Calculated properties

With r2SCAN+rVV10, we obtain for a surface Ru atom (bonded to 9 Ru, and to O of the adsorbate; 1.2 Å below the adsorbate-free surface's top heavy atom) beside intact adsorbed tBuOH on Ru(0001)-(2×2) with 0.25 ML of O in hcp sites (coverage 0.99 per nm²) a min. Ru-Ru bond distance of 2.58 angstrom, a longest Ru–Ru bond length of 2.72 angstrom and a substrate–adsorbate bond distance d(Ru–O) of 2.23 angstrom.
Calculations on a 6-atom Ni cluster on Cu(100) (lowest form found, unreacted with the surface) with r2SCAN+rVV10 (remark: this method missed its lab check; a larger cell may hold a lower, longer shape) yield a splitting energy into 4-atom + 2-atom adsorbed clusters of 0.95 eV.
Calculations on the splitting of surface-bound Mo(NH)F2 into surface-bound MoNF2 and one hydrogen adatom on the (001) face of beta-Mo2N terminated by molybdenum and nitrogen with RPBE//rev-vdW-DF2 (remark: this method puts whole depositions too far uphill) yield a reaction energy with each species adsorbed separately of 0.23 eV.
With DFT (PBEsol), we obtain for an ordered alloy formed by replacing 1 out of every 16 Si atoms with Zn in Si (Fd-3m) (neutral Si15Zn cell of symmetry F-43m, in tension along [111], other stresses relaxed) a true tensile stress at 15% strain of 17.1 GPa, a true tensile stress at 17.5% strain of 18.4 GPa, a true tensile stress at 20% strain of 18.8 GPa and a true tensile stress at 22.5% strain of 18.4 GPa.
Calculations on a surface O atom (bonded to 3 Hf, and to Zr of the adsorbate; 1.3 Å below the adsorbate-free surface's top heavy atom) beside the adsorbed product of the step O-H* + Zr(NMe2)4 → O-Zr(NMe2)3* + HNMe2 on hydroxyl-covered monoclinic HfO2(-111) with OH densities of 2.3 nm⁻² (terminal) and 2.3 nm⁻² (bridging) (coverage 0.76 per nm²) with r2SCAN on r2SCAN+rVV10 geometries (remark: the product may have lower forms) yield an O Bader charge (ground state) of -1.37 e and an O Bader charge (core-hole state, incl. hole charge) of -0.84 e.
Calculations on KHg (P-1) (r2SCAN structure, axes a < b < c) with PBEsol + Boltzmann transport with a constant mean free path (remark: not checked against measurements) yield a relative resistivity change in a transverse magnetic field (orbital effect, averaged over three axes, B times mean free path of 100 T nm) of 3.3 %, a relative resistivity change in a transverse magnetic field (orbital effect, averaged over three axes, B times mean free path of 1000 T nm) of 60 %, a longitudinal orbital MR (three-axis average, field × mean free path = 100 T nm) of 1.7 % and a longitudinal orbital MR (three-axis average, field × mean free path = 1000 T nm) of 25 %.
With rev-vdW-DF2//r2SCAN+rVV10, we obtain for the reaction Ru(acac)2(CO)2 → C12H13O6Ru* + H* (by C-H scission; Ru(acac)2(CO)2 = bis(acetylacetonato)dicarbonylruthenium) on clean C54-TiSi2(001) (1.57 nm² cell) (remark: not checked against measurements; the slab has a lower form) a ΔE_rxn (separated reactants → adsorbed products) of -2.61 eV.
Calculations on the reaction NH2(surface) + 1/2 Br2(g) → Br(surface) + 1/2 N2(g) + H2(g) on β-Si3N4(0001) with surface densities of 6.0 nm⁻² NH2 and 6.0 nm⁻² NH, following replacement of 2.0 nm⁻² NH2 with Br (1.50 nm² cell) with HSE06//r2SCAN+rVV10 (remark: not checked against measurements) yield a mean energy of reaction for building up this coverage from zero of 0.18 eV.